First-principles data

At the PBEsol ΔSCF on r²SCAN+rVV10 geometries level, a surface Zn atom (bonded to 2 F and O, and to F of the adsorbate; 1.1 Å below the adsorbate-free surface's top heavy atom) beside reacted WF6 (split into F5W (on O and Zn) and F (on Zn)) on fluorinated wurtzite ZnO(10$\bar{1}$0) with 11.9 F per nm² (coverage = 0.75/nm2) (remark: its lab check passed, but had no case like this; the surface is metastable, as it has a lower form; its calibration, in a metal, may not carry over; other products may be lower) shows an E$_B$(Zn 2p3/2) (adsorbate-free surface E$_{vac}$ = 0, calibrated to one experimental line) of 1028.06 eV.
According to r2SCAN, a Sn-on-Ga substitution paired with a N interstitial ($\mathrm{Sn_{Ga}}$–$\mathrm{N_{i}}$) in wurtzite GaN (charge 0, C1 but nearly Cs symmetry, local vibrational mode: the 2nd highest of 4) has a fraction of the mode's kinetic energy on one N atom 1.57 Å from the defect N atom of 0.40, a fraction of the mode's kinetic energy localized on the defect's N atom of 0.36, a fractional contribution to the mode kinetic energy from a Ga neighbour 1.83 Å away from the N of the defect of 0.03 and a vibration angle of the defect's N atom with respect to the c-axis of 54 degrees.
At the RPBE ΔSCF on r²SCAN+rVV10 geometries level, a C atom (in C2H5; bonded to 2 H and C, and to Pt of the surface) of the adsorbed product of the step ZnEt2 → ZnEt* + Et* on bare Pt(111) (coverage 0.94 per nm²) (remark: not checked against measurements; the program warned about the relaxation's electronic state; the product may have lower forms) shows a C 1s core-level shift vs. C bonded to 3 H and C in gaseous DEZ (adsorbate-free surface work function added) of -1.60 eV.
At the LAK ΔSCF on r²SCAN geometries level, an O atom (neighbours Ga at 1.92 Å (which has 5 O), Ga at 1.94 Å (5 O), In at 2.11 Å (5 O), Ga at 2.18 Å (5 O); 2.43 Å from the defect) at an O vacancy holding two H (charge 0; as two H on metals; the missing O was bonded to 1 In and 2 Ga; nearest metals Ga at 2.0 Å, In at 2.0 Å, Ga at 2.4 Å, Ga at 3.0 Å and Ga at 3.2 Å) in amorphous indium-gallium oxide (1:5 In:Ga) (remark: not checked against measurements; a learned potential made the glass) shows an O 1s chemical shift in binding energy, referenced to the average of all O sites in the defect-free film of -0.42 eV.